DFT results

Compound; Case; Method; Remark; Result
the aqueous cleavage of the Ga-P bond of Ga(OH)2(H2O)-PH2 (a cluster model of GaP) by OH⁻; 3 further explicit waters, etchant at 1 mol/L, hydrolysis; LC-ωPBE-D3(BJ)/SMD//B3LYP-D4; "this method missed its lab check; the metal has fewer neighbors than in many solids, so may react far more easily than its film; the metal may hold too few waters; ωB97M-V's barriers on metals are below measured ones"; "overall free-energy barrier ΔG‡ (25 °C, largest climb from the reactants or any earlier minimum) 93.6 kJ/mol; log10 of the per-bond transition state theory rate in s⁻¹ at 25 °C in 1 M etchant -3.6"
H3O⁺-assisted cleavage of the Si–N bond of Si(NH2)3-NH2 (a Si3N4 model cluster) by HF in water; microsolvated by 3 additional H2O, c(preassociated etchant) = 1 mol/L, competing associative path, not the lowest path found; ωB97M-V/SMD//B3LYP-D4; "this method missed its lab check; ωB97M-V's Si-N barriers are far below those from measured etch rates"; overall free-energy barrier ΔG‡ (25 °C, largest climb from the reactants or any earlier minimum) 30.1 kJ/mol
the aqueous cleavage of the Si-Si bond of Si(OH)2F-SiH3 (a cluster model of silicon) by F⁻; 3 further explicit waters, etchant at 1 mol/L, an alternative to the lowest path found, associative path; LC-ωPBE-D3(BJ)/SMD//B3LYP-D4; this method missed its lab check; overall free-energy barrier ΔG‡ (25 °C, largest climb from the reactants or any earlier minimum) 76.6 kJ/mol
H3O⁺-assisted aqueous reaction of HF with the low-k SiOCH model cluster Si(OSiH3)2(CH3)-OSiH3 that breaks the Si–O bond; 3 extra explicit H2O, [preassociated etchant] = 1 M, direct route, no adduct; r2SCAN-D4/SMD//B3LYP-D4; this method missed its lab check; "overall free-energy barrier ΔG‡ (25 °C, largest climb from the reactants or any earlier minimum) 82.5 kJ/mol; log10 of the per-bond transition state theory rate in s⁻¹ at 25 °C with 1 M preformed etchant complex -1.7"
P–O bond cleavage by H2O in the PSG cluster model PO(OH)2-OSi(OH)3 in aqueous solution; 3 further explicit waters, in pure water, a second alternative to the lowest path found, dissociative path; LC-ωPBE-D3(BJ)/SMD//B3LYP-D4; "this method missed its lab check; rough, as a constrained structure stands in for a saddle"; overall free-energy barrier ΔG‡ (25 °C, largest climb from the reactants or any earlier minimum) 169.8 kJ/mol
H3PO4-assisted aqueous Si–N bond hydrolysis at Si(NH2)2-NH in the cyclic silicon nitride cluster model Si(NH2)2NH(SiH2NH); extra explicit waters: 3, etchant: 1 M, mechanism: associative; r2SCAN-D4/SMD//B3LYP-D4; "this method missed its lab check; probably overstates the barrier, as another protonated group would leave first; another path, with a much lower barrier, may be taken instead; ωB97M-V's Si-N barriers are far below those from measured etch rates"; "overall free-energy barrier ΔG‡ (25 °C, largest climb from the reactants or any earlier minimum) 83.9 kJ/mol; log10 of the per-bond transition state theory rate in s⁻¹ at 25 °C in 1 M etchant -1.9"
the aqueous cleavage of the Si-C bond of Si(OH)3-CH2SiH3 (a cluster model of SiC or SiCO) by water; 4 further explicit waters, in pure water, associative path; PBE0-D3(BJ)/SMD//B3LYP-D4; this method missed its lab check; "overall free-energy barrier ΔG‡ (25 °C, largest climb from the reactants or any earlier minimum) 171.9 kJ/mol; log10 k (Eyring, per bond, k in s⁻¹, 25 °C, pure water) -17.3"
the aqueous cleavage of the Si-H bond of Si(GeH3)(SiH3)2-H (a cluster model of SiGe) by OH⁻; 3 further explicit waters, etchant at 1 mol/L, associative path; LC-ωPBE-D3(BJ)/SMD//B3LYP-D4; this method missed its lab check; "overall free-energy barrier ΔG‡ (25 °C, largest climb from the reactants or any earlier minimum) 87.6 kJ/mol; log10 of the per-bond transition state theory rate in s⁻¹ at 25 °C in 1 M etchant -2.6"
Si–N bond cleavage by aqueous HF2⁻ in the silicon nitride cluster model Si(OH)3-NH2; extra explicit waters: 3, etchant: 1 M, mechanism: associative; ωB97M-V/SMD//B3LYP-D4; "this method missed its lab check; ωB97M-V's Si-N barriers are far below those from measured etch rates"; "overall free-energy barrier ΔG‡ (25 °C, largest climb from the reactants or any earlier minimum) 30.6 kJ/mol; log10 of the per-bond transition state theory rate in s⁻¹ at 25 °C in 1 M etchant 7.4; base-10 logarithm of the second-order rate constant per bond in L/(mol·s) from the Eyring equation at 25 °C and infinite dilution 7.4"
aqueous cleavage of the Si-O bond of SiH2(OH)-OSiH3 (a cluster model of hydrogen silsesquioxane) by acid hydrolysis with H3O⁺; extra explicit waters: 3, etchant: 1 M, mechanism: associative; r2SCAN-D4/SMD//B3LYP-D4; "this method missed its lab check; probably too high, as the hydronium must stay beside the bond"; "overall free-energy barrier ΔG‡ (25 °C, largest climb from the reactants or any earlier minimum) 77.8 kJ/mol; log10 of the per-bond transition state theory rate in s⁻¹ at 25 °C in 1 M etchant -0.8"
Si–N bond cleavage by aqueous OH⁻ in the silicon nitride cluster model SiF3-NHSi(OH)3; 3 additional explicit water molecules, 1 M etchant, associative pathway, not the lowest path found; r2SCAN-D4/SMD//B3LYP-D4; "this method missed its lab check; ωB97M-V's Si-N barriers are far below those from measured etch rates"; overall free-energy barrier ΔG‡ (25 °C, largest climb from the reactants or any earlier minimum) 51.1 kJ/mol
aqueous cleavage of the Si-N bond of Si(NHSiH3)2F-NHSiH3 (a cluster model of silicon nitride) by NH2OH (by its O); extra explicit waters: 3, etchant: 1 M, mechanism: associative; LC-ωPBE-D3(BJ)/SMD//B3LYP-D4; "this method missed its lab check; ωB97M-V's Si-N barriers are far below those from measured etch rates"; "overall free-energy barrier ΔG‡ (25 °C, largest climb from the reactants or any earlier minimum) 65.8 kJ/mol; log10 of the per-bond transition state theory rate in s⁻¹ at 25 °C in 1 M etchant 1.3"